First-principles data

According to r2SCAN+rVV10, the reaction Mo(PhEt)2 → Mo(PhEt)* + PhEt (Mo(PhEt)2 = bis(ethylbenzene)molybdenum) on hydroxylated SiO2(101) in the α-cristobalite phase with 4.9 single (Q³) silanol sites per nm² (surface cell area 1.63 nm²) has a product-state length of the newly formed Mo–O bond of 2.29 Å. According to r2SCAN+rVV10, the reaction O-H* + Mo(NtBu)2(NMe2)2 → O-Mo(NtBu)2(NMe2)* + HNMe2 (Mo(NtBu)2(NMe2)2 = bis(tert-butylimido)bis(dimethylamido)molybdenum) on disordered RuO2 adlayer on Ru(0001) with surface OH coverage of 3.8 per nm² (model of native RuOx on Ru) (surface cell area 1.57 nm²) (remark: one patch of a glass that a learned potential made) has a product-state length of the newly formed Mo–O bond of 1.89 Å.